Crystal & Symmetry & Case & Theory & Remark & Substitution energy [eV] \\
\hline
Ca3LaTi4O12 & Pm & N substituting for O (site 4 of 8), 1 in 24 & r2SCAN+D3(BJ)-ATM & - & 3.15 \\
AlB2-type VB2 & P6/mmm & Ni substituting for V, 1 in 8 & LDA & doubtful: it includes the strain energy of another functional's geometry & 3.11 \\
In2GaSe3 & #12 & Si incorporated on the In sublattice (Si_In) (next to 1 In and 3 Se), 1/12 substitution & HSE06+D3(BJ) & doubtful: it includes the strain energy of another functional's geometry & 1.87 \\
diaboleite (H4Pb2CuO4Cl2) & - & S incorporated on the Cl sublattice (S_Cl) (1-fold site), 1/4 substitution & MACE-MPA-0 (machine-learned potential) & - & 2.29 \\
NaGaGeS4 & #82 & Fe incorporated on the Ge sublattice (Fe_Ge), 1/4 substitution & rSCAN & doubtful: it includes the strain energy of another functional's geometry & 1.04 \\
WAlO4 & #12 & Be incorporated on the Al sublattice (Be_Al), 1/6 substitution & MS1 & doubtful: it includes the strain energy of another functional's geometry & 2.96 \\
Sr3Sc4O9 & #146 & K incorporated on the Sr sublattice (K_Sr) (site 3 of 3), 1/6 substitution & SevenNet-l3i5 (machine-learned potential) & doubtful & 3.49 \\
PbB2Se4 & #97 & Bi incorporated on the Se sublattice (Bi_Se), 1/16 substitution & SevenNet-0 (machine-learned potential) & - & 1.63 \\